low-density amorphous InGaZnO<sub>4</sub> (4.75 g/cm³), O atom (bonded to 1 In and 2 Zn; 3.71 Å from the defect) at interstitial H (charge -1; as a hydroxyl; nearest metals Zn at 2.5 Å, Zn at 2.5 Å, Zn at 3.2 Å, Ga at 3.6 Å and In at 3.6 Å) by LAK on r²SCAN geometries (remark: such values missed their lab check; a learned potential made the glass; metals trap two of the electrons, and in HSE06 such forms are almost never as stable as charge +1) => nuclear quadrupole coupling constant C_Q of ¹⁷O 4.27 MHz